Simulation summary

the reaction AlH3Cl* + RuCl3* → RuHCl3* + AlH2Cl* on Ru(0001) by harmonic transition-state theory on r2SCAN+rVV10//rev-vdW-DF2 (remark: the same calculation in rev-vdW-DF2 missed its lab check on barriers; only an estimate, as no saddle converged) → log10 of the forward rate constant in s⁻¹ at 200 °C, per site at unit coverages 7.1, log10 of the forward rate constant in s⁻¹ at 300 °C, per site at unit coverages 8.0, log10 of the forward rate constant in s⁻¹ at 400 °C, per site at unit coverages 8.6, log10 of the reverse reaction rate per site in s⁻¹ at unit coverages and 300 °C 6.3
decomposition of the AlBr adsorbate to Al and Br adatoms on molybdenum (111) by harmonic transition-state theory on rev-vdW-DF2 (remark: this method missed its lab check on barriers) → log10 of the forward rate constant in s⁻¹ at 200 °C 11.4, log10 of the forward rate constant in s⁻¹ at 300 °C 11.5, log10 of the forward rate constant in s⁻¹ at 400 °C 11.6, log10 of the reverse reaction rate per site in s⁻¹ at unit coverages and 300 °C 7.1, log₁₀ of the surface reaction probability per collision from the gas phase at 300 °C 0.0
CNC(CH3)NCHO(ads) → CNC(CH3)NCO(ads) + H(ads) on the Ir(111) surface by harmonic transition-state theory on RPBE//rev-vdW-DF2 → log10 of the forward rate constant in s⁻¹ at 200 °C 7.1, log10 of the forward rate constant in s⁻¹ at 300 °C 8.2, log10 of the forward rate constant in s⁻¹ at 400 °C 8.9, log10 of the reverse reaction rate per site in s⁻¹ at unit coverages and 300 °C 3.9